InGaZnO4 in the amorphous phase, O atom (of a hydroxyl; neighbours Zn at 1.94 Å (which has 4 O), In at 2.14 Å (6 O), Zn at 2.14 Å (5 O); H at 0.986 Å; 0.99 Å from the defect) at interstitial H (charge +1; as a hydroxyl; nearest metals In at 2.4 Å, Zn at 2.5 Å, Zn at 2.6 Å, In at 2.6 Å and Ga at 2.7 Å), broadening = 1 eV, energy calibrated to expt. ZnO peak by r2SCAN with half a core hole (remark: such values missed their lab check; a learned potential made the glass) => oxygen K-edge photoabsorption onset (defined by σ reaching 0.25 Mb) 534.17 eV, center of mass of the O K-edge XAS spectrum between 528 and 548 eV 540.28 eV, O K-edge NEXAFS peak position (1st of 2) 535.9 eV, O K-edge NEXAFS peak energy (2nd peak out of 2) 539.8 eV